gas-phase reaction [Li(NMe2)]2 → 2 Li(NMe2) by a collision-limit estimate on r²SCAN-D4//PBE0-D3(BJ) (remark: not checked against measurements) → upper bound on log10(k∞/s⁻¹) at 200 °C -6.1, upper bound on log10(k∞/s⁻¹) at 300 °C -1.8, upper bound on log10(k∞/s⁻¹) at 400 °C 1.2
gas-phase reaction BMe2(O2CH) → BMe2 + O2CH by a collision-limit estimate on PBE0-D3(BJ) (remark: not checked against measurements) → upper bound on log10(k∞/s⁻¹) at 200 °C -37.4, upper bound on log10(k∞/s⁻¹) at 300 °C -27.3, upper bound on log10(k∞/s⁻¹) at 400 °C -20.2
gas-phase reaction GaMe2(dmp) → GaMe2 + dmp, dmp: 3-dimethylaminopropyl by a collision-limit estimate on r²SCAN-D4//PBE0-D3(BJ) (remark: not checked against measurements) → upper bound on log10(k∞/s⁻¹) at 200 °C -17.2, upper bound on log10(k∞/s⁻¹) at 300 °C -10.6, upper bound on log10(k∞/s⁻¹) at 400 °C -5.9
gas-phase reaction TeCl(NHMe) → TeCl + NHMe by a collision-limit estimate on PBE0-D3(BJ) (remark: not checked against measurements; spin-orbit coupling is treated only roughly) → upper bound on log10(k∞/s⁻¹) at 200 °C -5.2, upper bound on log10(k∞/s⁻¹) at 300 °C -1.2, upper bound on log10(k∞/s⁻¹) at 400 °C 1.6